Simulation summary

Crystal  System  Functional  Remark  Result
clean InP(110) surface  reaction AsH2C(CH3)3(g) → AsHC(CH3)3* + H* (dissociative adsorption; AsHC(CH3)3 goes to the In atom and H to the P atom) at two bonded surface atoms (bare In and bare P), slab area 1.47 nm² per cell  rev-vdW-DF2//r2SCAN+rVV10  r2SCAN+rVV10 missed its lab check on barriers  activation energy from the adsorbed state 1.04 eV; E(TS) − E(separated reactants) 0.17 eV; Ea (reverse) 1.20 eV
clean Si(001)-2×1, with one P atom in the nearest like top site that isn't bonded to the site  reaction Si2H6(g) → Si2H5* + H* (dissociative adsorption) at the two atoms of one dimer (bare Si and bare Si), 2.36 nm² cell  HSE06-D3(BJ)//r2SCAN+rVV10  r2SCAN+rVV10 missed its lab check on barriers  activation energy from the adsorbed state 0.26 eV; apparent barrier referenced to separated reactants -0.58 eV; energy barrier of the reverse step 2.19 eV; maximum uphill energy along the reaction pathway, from any state to any later one 0.26 eV
bare Mo(110)  reaction OH* → O* + H* (ligand's decomposition on a metal; following H2O → OH* + H), 1.12 nm² cell  r2SCAN+rVV10  -  activation energy barrier (Ea) 0.70 eV; energy barrier of the reverse step 1.81 eV
amorphous Al₂O₃ surface bearing 7.2 OH groups per nm²  reaction O-H* + BuCHCH2 → O-(BuCHCH2·H)* (BuCHCH2 = 1-hexene), simulation cell cross-section 1.11 nm²  optB88-vdW//r2SCAN+rVV10  r2SCAN+rVV10 missed its lab check on barriers; one patch of a glass that a learned potential made; the slab has a lower form  activation barrier from the adsorbed state 1.49 eV; transition-state energy referenced to the reactants at infinite separation 0.59 eV
Si(100)-(2×1), with one OH and one H on each dimer, and every OH on the same side of the row  reaction O-H* + MoO2Cl2 → O-MoOCl2(OH)*, 1.18 nm² cell  optB88-vdW//r2SCAN+rVV10  r2SCAN+rVV10 missed its lab check on barriers; a higher saddle may lie on the way; an unconfirmed saddle  activation barrier from the adsorbed state 1.07 eV; transition-state energy referenced to the reactants at infinite separation 0.09 eV
OH- and NH-terminated β-Si₃N₄(0001) (6.0 OH/nm², 6.0 NH/nm²)  reaction O-H* + Hf(MeCp)2Me(OMe) → O-Hf(MeCp)2(OMe)* + CH4 (Hf(MeCp)2Me(OMe) = methoxo(methyl)bis(methylcyclopentadienyl)hafnium), simulation cell cross-section 1.50 nm²  r2SCAN+rVV10  this method missed its lab check on barriers; a lower path may exist; the slab has a lower form  activation barrier from the adsorbed state 0.90 eV; transition-state energy referenced to the reactants at infinite separation -0.21 eV
otherwise clean GaAs(001)-β2(2×4) surface  reaction Cl* + H* → HCl(g) (recombinative desorption) at a threefold atom at the trench's edge and the dimer atom that it bears (Ga-Cl and As-H), periodic surface cell, 2.55 nm²  HSE06-D3(BJ)//r2SCAN+rVV10  r2SCAN+rVV10 missed its lab check on barriers  activation energy barrier (Ea) 1.35 eV; reverse barrier from the adsorbed products 0.23 eV; energetic span δE, max(Ej − Ei) with state j after state i, desorption included 1.49 eV
amorphous MoO3 with 4.1 OH per nm² (a model of molybdenum's native oxide)  reaction O-H* + Hf(NO3)4 → O-Hf(NO3)3* + HNO3, 1.46 nm² cell  optB88-vdW//r2SCAN+rVV10  r2SCAN+rVV10 missed its lab check on barriers; one patch of a glass that a learned potential made  activation barrier from the adsorbed state 0.56 eV; transition-state energy referenced to the reactants at infinite separation -0.81 eV
clean strained Si(001)-(2×1), ε∥ = −3.0%  reaction Ge (second layer) + Si (top layer) → Ge (top layer) + Si (second layer) (direct exchange between the top two layers; the two bonded atoms swap places directly, with no adatom or vacancy to help), periodic surface cell, 2.22 nm²  r2SCAN+rVV10  not checked against measurements; a bare dimer is flat rather than buckled in some state  activation energy barrier (Ea) 1.42 eV; energy barrier of the reverse step 1.79 eV; maximum uphill energy along the reaction pathway, from any state to any later one 1.42 eV
amorphous HfO₂ surface bearing 6.7 OH groups per nm²  reaction OH* + HexSH → C6H13S* + H2O (HexSH = hexanethiol), simulation cell cross-section 1.19 nm²  optB88-vdW//r2SCAN+rVV10  r2SCAN+rVV10 missed its lab check on barriers; a higher saddle may lie on the way; an approximate top, which may be no true saddle; one patch of a glass that a learned potential made  activation barrier from the adsorbed state 0.47 eV; transition-state energy referenced to the reactants at infinite separation -0.90 eV
bare TiN(100)  reaction MoCl5 → MoCl4* + Cl* at a full inhibitor layer of butylphosphonic acid (bound by BuPO3H2 → PC4H10O3* + ½ H2; 5.6 per nm²), less one molecule per cell,, 1.78 nm² cell  r2SCAN+rVV10  not checked against measurements; an unconfirmed saddle; the adsorbed precursor is ionized, so this holds only at about one per cell  activation barrier from the adsorbed state 0.73 eV
amorphous Ta₂O₅ with 4.7 OH groups per square nanometer  reaction O-Hf(C5H5)(NMe2)2* + H2O → O-Hf(C5H5)(NMe2)(OH)* + HNMe2 (co-reactant's ligand exchange; following O-H* + HfCp(NMe2)3 → O-Hf(C5H5)(NMe2)2* + HNMe2; the grafted Hf is bonded to one O of the surface), periodic surface cell, 1.27 nm²  r2SCAN+rVV10  this method missed its lab check on barriers; a higher saddle may lie on the way; a lower path may exist; one patch of a glass that a learned potential made; the barrier may be largely the molecule's release from another site  activation energy from the adsorbed state 0.54 eV; apparent barrier referenced to separated reactants -0.28 eV
Cu₂O(100) with 5.6×10¹⁴ cm⁻² bridging OH (copper native oxide model)  reaction RuCpEt(CO)2 → Ru(C5H5)(CO)2* + Et* (RuCpEt(CO)2 = dicarbonyl(cyclopentadienyl)(ethyl)ruthenium), simulation cell cross-section 1.43 nm²  HSE06-D3(BJ)//r2SCAN+rVV10  r2SCAN+rVV10 missed its lab check on barriers; the saddle covers only part of the step  activation barrier from the adsorbed state 1.87 eV; transition-state energy referenced to the reactants at infinite separation 0.94 eV
amorphous SiO₂ functionalized with 4.1 Si-CH₃ groups per square nanometer  reaction Mo(CO)6 → Mo(CO)5* + CO, simulation cell cross-section 1.45 nm²  HSE06-D3(BJ)//r2SCAN+rVV10  r2SCAN+rVV10 missed its lab check on barriers; may include the release of crowding strain; one patch of a glass that a learned potential made; the slab may have a lower form  activation barrier from the adsorbed state 1.34 eV; transition-state energy referenced to the reactants at infinite separation 0.68 eV
H/GaN(0001)  reaction GeH4(g) + H* → GeH3* + H2(g) (exchange with a surface group; the molecule's H atom bonds to the surface group's H atom, and the rest of the molecule stays on the surface) at a surface Ga atom, three-quarters of the surface atoms H-terminated, A = 1.05 nm² per cell  HSE06-D3(BJ)//r2SCAN+rVV10  not checked against measurements  activation energy from the adsorbed state 1.39 eV; apparent barrier referenced to separated reactants 0.65 eV; reverse barrier from the adsorbed products 1.46 eV
hydrogenated amorphous silicon carbide (a-SiC:H, 42 at.% H, Si₄₀C₄₄H₆₀ cell)  reaction Si-Si + NH3 → Si-NH2 + H-Si of one molecule with one Si-Si bond, single representative site, bond length 2.33 Å, nearest neighbors 1 H, 1 C and 2 Si for the attacked Si and 3 C and 1 Si for the leaving Si, whose other bonds lie at 99°, 103° and 114° to the breaking bond  r2SCAN on r2SCAN+rVV10 geometries  barely checked against measurements; the glass is a bond-switching model; other bonds change too; probably about 0.2 eV too low, to judge by coupled cluster on molecules  reaction barrier measured from the molecule's most stable state beside the bond 1.68 eV
clean (111) surface of copper  reaction C4H10N* → C4H9N + H* at a full inhibitor layer of butylamine (bound by BuNH2 → C4H10N* + ½ H2; 6.1 per nm²), simulation cell cross-section 1.48 nm²  RPBE//r2SCAN+rVV10  r2SCAN+rVV10 missed its lab check on layers' densities and losses  kinetic barrier 1.36 eV; ΔE_rxn to the adsorbed products 0.64 eV; E_rxn, separated final state -0.55 eV; reaction energy for desorption of the gaseous product -1.20 eV
non-crystalline Si₂N₂O with functional groups at areal densities of 1.7 nm⁻² (NH₂), 3.4 nm⁻² (OH) and 3.4 nm⁻² (NH)  etch step (*NH)2(*O)Si(OH) + HF(g) → (*NH)2(*O)SiF + H2O(g) (HF replacing OH), fourfold-coordinated Si, initially 1.62/1.66 Å from its O neighbors and 1.70/1.73 Å from its N neighbors, 1.62 Å bond dissociates, 1.18 nm² simulation cell  r2SCAN+rVV10  this method missed its lab check on barriers; its edge-sharing tetrahedra may be unusually reactive; one patch of a glass that a learned potential made; one site of one small amorphous model; the surface is metastable, as it has a lower form  activation energy from the adsorbed state 1.27 eV; ΔE‡ measured from the separated reactants 0.60 eV; reverse barrier from the adsorbed products 1.33 eV
monoclinic ZrO₂(1̄11) ALD starting surface with 4.5 bridging hydroxyls (OH) per nm²  reaction O-H* + TiCl4 → O-TiCl3* + HCl (first ligand exchange), periodic surface cell, 1.33 nm²  rev-vdW-DF2//r2SCAN+rVV10  r2SCAN+rVV10 missed its lab check on barriers  activation energy from the adsorbed state 0.71 eV; apparent barrier referenced to separated reactants -1.66 eV; reverse barrier from the adsorbed products 0.37 eV; energetic span δE, max(Ej − Ei) with state j after state i, desorption included 0.75 eV
(110) facet of ZnF₂  ligand transfer F* + TiCl4 → Cl* + TiFCl3, which hands Cl to a top Zn atom (originally bonded to 5 F), 1.65 nm^2 surface supercell  rev-vdW-DF2//r2SCAN+rVV10  r2SCAN+rVV10 missed its lab check on barriers; a lower path may exist; the saddle may be that of another motion  forward activation barrier from an intermediate state 1.21 eV; energy of the TS referenced to the separated reactants -0.44 eV; reverse activation energy from an intermediate 0.94 eV; highest overall barrier between any state and a later state, with the desorption step counted 1.24 eV
F-terminated β-Ga₂O₃(010) (11.6 F/nm²)  ligand transfer F* + TiCl4 → Cl* + TiFCl3, which hands Cl to a top Ga atom (originally bonded to 3 F and 2 O; already with 1 Cl in place of as many F), 1.37 nm^2 surface supercell  ωB97M-V//r2SCAN+rVV10  r2SCAN+rVV10 missed its lab check on barriers; a higher saddle may lie on the way; a lower path may exist; the surface is metastable, as it has a lower form  activation energy from the adsorbed state 0.62 eV; energy of the TS referenced to the separated reactants -0.63 eV; reverse barrier from the adsorbed products 0.82 eV
1 ML H(fcc)/Ru(0001)  reaction SiMe3(NMe2) → C5H14NSi* + H* (by C-H scission; SiMe3(NMe2) = (dimethylamino)trimethylsilane), simulation cell cross-section 1.01 nm²  optB88-vdW//r2SCAN+rVV10  r2SCAN+rVV10 missed its lab check on barriers; a structure isn't fully relaxed; the saddle may be that of another motion  activation barrier from the adsorbed state 1.41 eV; transition-state energy referenced to the reactants at infinite separation 0.64 eV
bare anatase TiO₂(101) surface  etch step NF3(g) → F (on 1 Ti) + F (on 2 Ti) + NF (on 1 O), which frees NOF (NF3 breaking its N-F bond), 1.16 nm^2 surface supercell  RPBE//r2SCAN+rVV10  not checked against measurements  activation energy from the adsorbed state 0.74 eV; energy of the TS referenced to the separated reactants 0.94 eV; Eb,rev 4.24 eV; effective activation energy Ea,eff (largest uphill climb from any state to a later one) 0.94 eV
Nb(110) with 0.8 Cl per nm² on its terrace  etch step *NbCl + *Cl → NbCl2(g) (the Nb is an adatom, and takes Cl from the terrace), 1.23 nm² cell  r2SCAN+rVV10  not checked against measurements  forward activation energy 0.50 eV; reverse barrier from the adsorbed products 0.40 eV